DFT results

Sr4Pt2Cd6AlGa7 (I-42m) was studied in r²SCAN, where its ρ$_{calc}$ equals 7.065 g/cc, its average nearest-neighbor distance ⟨d$_{NN}$⟩ equals 2.821 Å, its lattice constant a equals 6.398 Å, its unit cell dimension c equals 22.16 Å, its Ga–neighbour distance averaged over the 4 closest atoms equals 2.667 Å and its Al–neighbour distance averaged over the 4 closest atoms equals 2.749 Å. An atomically thin sheet of S1 Se1 Sn1 (P6$_{3}$mc) (thickness of 4 layers) was studied in r2SCAN+D3(BJ), where its effective mass of electrons equals 0.33 mₑ.